First-principles data

At the HSE06 level, monoclinic ordered In0.2Al0.8N (P21) shows a net spin moment of 0.00 μ_B/atom.

Measurements on SrF2 (fluorite, Fm-3m) find a surface energy of 0.356 J/m² (controlled cleavage). According to r²SCAN, fluorite-type SrF2 (110) has a surface formation energy of 0.59 J/m2.

According to r²SCAN, Ni8Si (I4/mmm) has a maximum local magnetic moment of 0.58 μ_B, a net magnetization of 0.48 T, an absolute value of the spin polarization at EF of 46 % and an E(lowest non-FM order) − E(FM) of 25 meV per magnetic atom.

According to a learned potential, on slabs that it relaxed and DFT didn't, 2H-NiBaO3 has an area-weighted surface energy of the Wulff shape (MLIP-relaxed slabs, no DFT relaxation) of 1.04 J/m2, an area fraction of the dominant facet family in the Wulff shape (MLIP-relaxed slabs, no DFT relaxation) of 66 %, a flatness of the Wulff construction from slabs optimized with a machine-learned interatomic potential and not with DFT of 1, a Wulff shape elongation (MLIP-relaxed slabs, no DFT relaxation) of 2.09 and an ECS sphericity from MLFF-relaxed slabs without DFT relaxation of 0.88.

At the r²SCAN level, hexagonal CuYSb (10-17) (P-6m2) shows a surface formation energy of 0.97 J/m2.

According to r2SCAN+rVV10, monoclinic Al2In2Pd7Ni (013) (Pm) (NM calculation) has a surface formation energy of 1.68 J/m2.

According to r2SCANh, orthorhombic Al4Si3O12 (I222) has a net spin moment of 0.00 μ_B/atom.

At the r2SCAN+U level, orthorhombic Fe6LaCaBa4O16 (Pmmm) shows a mass density of 5.98 g/cm3, an energy relative to competing phases of 10 meV per atom and an electronic DOS g(EF) of 0.14 per eV per atom.

At the r²SCAN level, orthorhombic AlZn2Ni4Ge (111) (Pmmm) (NM calculation) shows a workfunction of 4.74 eV.

At the HSE06 level, triclinic HfTl4Se4 (P-1) shows a theoretical energy gap of 1.77 eV.

According to B3LYP, monoclinic AlZn7Cu16LaGe7S32 (Cm) has a net spin moment of 0.00 μ_B/atom.

According to r²SCAN, trigonal Ga2Ti3N2 (10-13) (P-3m1) has a surface formation energy of 1.38 J/m2.